Formula & Symmetry & Case & Method & Remark & Result \\
\hline
clean Si(001)-(2×1) surface & - & band of the Si-C stretch of CH3 bonded to Si (mixed with the wag of SiH2 bonded to C and Ge; one mode per cell) at the reacting site after the step SiH3CH3(g) → SiH2CH3* + H* (at neighbouring atoms of two dimers in one row (bare Si and bare Ge)), cell area 2.4 nm² & r2SCAN+rVV10 & the product may have lower forms & harmonic wavenumber 707 cm-1; harmonic wavenumber with D in place of H 630 cm-1 \\
gas-phase DEA channel Ti(SH) + e⁻ → Ti⁻ + SH & - & - & r2SCAN-D4//ωB97X-D3(BJ) & not checked against measurements & thermochemical threshold energy at 0 K 3.07 eV \\
reduced-density amorphous InGaZnO4 (ρ = 4.75 g cm⁻³) & - & O atom (bonded to 3 In; 3.75 Å from the defect) at interstitial H (charge -1; as a hydroxyl; nearest metals Zn at 2.4 Å, In at 2.7 Å, In at 2.8 Å, Zn at 2.9 Å and In at 2.9 Å) & r2SCAN & such values missed their lab check; a learned potential made the glass; metals trap two of the electrons, and in HSE06 such forms are almost never as stable as charge +1; includes a lasting rearrangement of the glass & quadrupole coupling C_Q of ¹⁷O 5.06 MHz; field-gradient asymmetry η 0.49 \\
clean (110) surface of molybdenum in comparison with amorphous SiO2 bearing 4.1 OH per square nanometer & - & initial uptake of tetrakis(dimethylamido)molybdenum with no inhibitor, precursor supplied at 10 Pa & transition-state theory on r2SCAN+rVV10 (no better than guessing on published processes) & this method missed its lab check on sticking probabilities; first steps on ideal surfaces, not a film's selectivity; one patch of a glass that a learned potential made; the slab has a lower form; this approach missed its lab check on selectivity; uptake on Mo(110) may be too high; uptake on SiO2 may be too high & log10 of the uptake rate on Mo(110) over that on SiO2 (150 °C) 0.0; log10 of the uptake rate on Mo(110) over that on SiO2 (250 °C) 0.0; log10 of the uptake rate on Mo(110) over that on SiO2 (350 °C) 0.0 \\
the aqueous cleavage of the B-O bond of B(OH)2-OPO(OH)2 (a cluster model of borophosphosilicate glass) by water (helped by H3PO4) & - & 3 further explicit waters, etchant at 1 mol/L, associative path & r2SCAN-D4/SMD//B3LYP-D4 & this method missed its lab check; the change with temperature is unreliable & log10 of the Eyring rate per bond in s⁻¹ (80 °C, 1 mol/L of etchant) 8.5; log10 of the Eyring rate per bond in s⁻¹ (160 °C, 1 mol/L of etchant) 8.1 \\
Ca-doped monoclinic Hf0.5Zr0.5O2 (P21/c) with Ca on 6.25% of cation sites and charge-compensating vacancies on 3.12% of O sites & - & epitaxially strained to the (111) plane of the polar phase at 0% biaxial strain, in its own lowest-energy orientation, single Hf15Zr15Ca2O62 SQS & r2SCAN+rVV10 & not checked against measurements; the monoclinic phase is strongly distorted & shortest edge of the pseudocubic cell 5.095 Å; middle edge of the pseudocubic cell 5.176 Å; longest edge of the pseudocubic cell 5.390 Å \\
molybdenum & Im-3m, No. 229 & bromine at an interstitial site, preferred site, Br with 5 neighboring Mo, host Mo displaced from regular lattice positions & r2SCAN & - & Bader charge of Br -0.78 e; Bader volume of Br 15.2 Å³ \\
CF3COOH/amorphous SiO2 adsorption system, dried surface with strained, exposed silicon and 1.4 free OH per nm² & - & non-dissociative adsorption, θ = 0.69 nm⁻² & HSE06-D3//r2SCAN+rVV10 & the same calculation in r2SCAN+rVV10 missed its lab check; one small patch, and a learned potential made the glass; the surface is metastable, as it has a lower form; at best metastable, as a reacted form is lower in r2SCAN+rVV10 & adsorption energy (negative if bound) -0.92 eV \\
Sc-doped In2O3 (Ia-3, 6.25% of In sites substituted, 1.9×10²¹ cm⁻³) & - & uncharged dopants in a regular array, each next to 6 oxygen atoms, r2SCAN lattice as before doping, point symmetry 2 at the dopant, SOC ignored & HSE06 on r2SCAN geometries & this method missed its lab check; another form is close in energy, and other methods may prefer it & calculated change in the band gap on doping (between the host-like band edges) 0.187 eV \\
a-In–Ga–Zn–O with cation ratio In:Ga:Zn = 1:3:6 & - & O atom (bonded to 1 Ga and 3 Zn; to 1 Ga and 2 Zn without the defect; 3.31 Å from the defect) at an O vacancy (charge 0; the missing O was bonded to 1 Ga and 3 Zn; nearest metals Zn at 1.5 Å, Zn at 1.6 Å, Zn at 1.9 Å, Ga at 2.6 Å and Zn at 3.1 Å) & r2SCAN & not checked against measurements; a learned potential made the glass; includes a lasting rearrangement of the glass; with the core hole its sign may differ & initial-state O 1s binding-energy shift (relative to its element's mean in the defect-free film) -0.20 eV; initial-state O 1s binding-energy shift (relative to the same atom without the defect) -0.22 eV \\
wurtzite AlN with 8.33% Dy on the cation sublattice & - & fully relaxed, single Al44Dy4N48 SQS, single domain & PBEsol & the same calculation in r2SCAN+rVV10 missed its lab check & piezoelectric constant d33 8.4 pm/V; piezoelectric constant d31 -3.5 pm/V; piezoelectric constant d15 -3.6 pm/V; piezoelectric constant d33,f of a clamped film (along c) 5.74 pm/V \\
HfO2 & Pca21 & W on Hf's site, in its lowest form at each charge & HSE06 & the supercell may bias an open shell's anisotropy; not checked against measurements & transition level above the valence band top at a hydrostatic volume change of -1.5% (+1/0) 3.478 eV; transition level above the valence band top at a hydrostatic volume change of +1.5% (+1/0) 3.401 eV; transition level above the valence band top at -2% biaxial strain in the (001) plane (+1/0) 3.494 eV; transition level above the valence band top at -1% strain under uniaxial stress along [100] (+1/0) 3.415 eV; transition level above the valence band top at +1% strain under uniaxial stress along [100] (+1/0) 3.454 eV \\
reaction H2* → 2 H* on Al/Sc-terminated Al3Sc(111) precovered with 13.8 N per nm² & - & surface cell area 1.16 nm² & rev-vdW-DF2 & this method missed its lab check on clean surfaces' barriers; the surface itself rearranges; counts from the reactant's rearranged layer; the layer is metastable & energy of the transition state relative to the gas-phase reactant 0.65 eV \\
a-In–Ga–Zn–O with cation ratio In:Ga:Zn = 5:1:3 & - & In atom (bonded to 5 O at 2.06 to 2.28 Å), pristine structure from quench run 3 & HSE06 on r2SCAN geometries & such values missed their lab check, which had only other elements; a learned potential made the glass & quadrupole coupling C_Q of ¹¹⁵In -223 MHz \\
gas-phase dissociative electron attachment e⁻ + GeH2(NMe2)2 → GeH2(NMe2) + NMe2⁻ & - & - & ωB97M-V//ωB97X-D3(BJ) & not checked against measurements & thermochemical threshold energy at 0 K 2.50 eV \\
gaseous Si(GeH3)F3 & - & name: trifluoro(germyl)silane & ωB97X-D3(BJ) & - & zero-point energy 0.912 eV; lowest harmonic wavenumber 95 cm-1; highest harmonic wavenumber 2209 cm-1 \\
amorphous In-Zn oxide (In:Zn = 1:1) & - & In atom (bonded to 6 O at 2.15 to 2.31 Å), defect-free, quenched sample 4 & HSE06 on r2SCAN geometries & such values missed their lab check, which had only other elements; a learned potential made the glass & quadrupole coupling C_Q of ¹¹⁵In 110 MHz \\
Cl segregated to the coincidence interface between Mo(110) and TiN(001) & - & minimum-energy interstitial site, 1 solute atom/0.84 nm², supercell matching 12:10 surface cells, rotation θ = 26.2°, ε(TiN) = -1.9%, -4.1% & r2SCAN & not checked against measurements; an idealized interface, with no sites tried inside the TiN & segregation energy from a substitutional site in bulk Mo (negative if bound) -2.51 eV \\
gaseous PtS2 & - & name: platinum disulfide & ωB97M-V//ωB97X-D3(BJ) & spin-contaminated & Pt 5d share of the orbital emptied by vertical ionization 37 %; S 3p share of the orbital emptied by vertical ionization 36 %; Pt 6s share of the orbital emptied by vertical ionization 25 %; root-mean-square radius of the orbital emptied by vertical ionization 1.7 Å \\
zinc-blende GeSi & - & boron at an interstitial site, ordered alloy, total magnetic moment 1 μB for q = 0 and 0 μB for q = -1, metastable configuration for q = 0 & r2SCAN & one charge is never the lowest (negative U); from an extrapolated curve; such barriers missed their lab check, and real ones can be far lower & classical capture barrier from the configuration-coordinate curves (electron capture at charge 0) 0.04 eV; Marcus capture barrier (electron capture at charge 0) 0.05 eV; classical capture barrier from the configuration-coordinate curves (hole capture at charge -1) 0.00 eV; Marcus capture barrier (hole capture at charge -1) 0.00 eV \\
a-In–Ga–Zn–O with cation ratio In:Ga:Zn = 5:1:6 & - & O atom (bonded to 3 In and 1 Zn; to 3 In without the defect; 3.36 Å from the defect) at an O vacancy holding one H (charge -1; as H on metal; the missing O was bonded to 4 In; nearest metals In at 1.7 Å, In at 2.2 Å, In at 2.3 Å, In at 2.6 Å and In at 3.7 Å) & HSE06 on r2SCAN geometries & such values missed their lab check; a learned potential made the glass; it may ionize in a larger cell; metals trap two of the electrons, and in HSE06 such forms are almost never as stable as charge +1 & quadrupole coupling C_Q of ¹⁷O -2.69 MHz \\
gaseous SnF2(NH2)2 & - & name: diamidodifluorotin & B2GP-PLYP-D3(BJ)//ωB97X-D3(BJ) & not checked against measurements & vertical ionization energy 10.80 eV; adiabatic ionization energy 9.65 eV; vertical electron affinity 0.16 eV; adiabatic electron affinity 1.15 eV; anion vertical detachment energy 2.60 eV \\
(La + Cl)-doped rutile TiO2 (8-f.u. cell, 1 Ti replaced with La, 1 O replaced with Cl) & - & minimum-energy arrangement among those tried, cell and ions relaxed to zero stress, Imm2, a ≤ b along the undistorted rutile axes, single-domain state, fixed cell, 0 K & PBEsol & the same calculation in r2SCAN+rVV10 missed its lab check; a very soft mode makes the permittivity uncertain along one axis; the cell is polar, so this may be a frozen ferroelectric's response; undoped rutile TiO2 comes out much too soft & mean static permittivity 56.4; static permittivity along a 64.9; static permittivity along b 64.9; static permittivity along c 39.5 \\
otherwise H-covered GaN(0001) & - & reaction NH2* + H* → NH3(g) (recombinative desorption) at two neighbouring top atoms (Ga-NH2 and Ga-H), H on three top atoms in four, 1.05 nm² cell & HSE06-D3(BJ)//r2SCAN+rVV10 & r2SCAN+rVV10 missed its lab check on barriers; the surface rearranged as it relaxed & activation barrier 1.69 eV; reverse barrier (from the adsorbed products) 0.52 eV; overall barrier (largest rise from any state to a later one, desorption included) 2.95 eV \\